First-principles data

Calculations on PH3 on an isolated monolayer of MoSe2 (adsorbed as the whole molecule, 0.66 per square nanometre) with r2SCAN+rVV10 yield a shortest nonbonded distance from adsorbate P to surface Se of 3.58 Å and a largest change in P-H bond length on adsorption of 0.002 Å.